At the HSE06 on r2SCAN geometries level, an O atom (bonded to 2 In and 2 Zn; to 2 In and 1 Zn without the defect; 2.85 Å from the defect) at an O vacancy holding one H (charge -1; as H on metal; the missing O was bonded to 2 In and 2 Zn; nearest metals In at 1.5 Å, In at 2.1 Å, Zn at 2.5 Å, Zn at 2.6 Å and Ga at 3.9 Å) in low-density a-InGaZnO4 model with ρ = 5.24 g·cm⁻³ (remark: such values missed their lab check; a learned potential made the glass; metals trap two of the electrons, and in HSE06 such forms are almost never as stable as charge +1) shows a ¹⁷O C_Q of 2.49 MHz.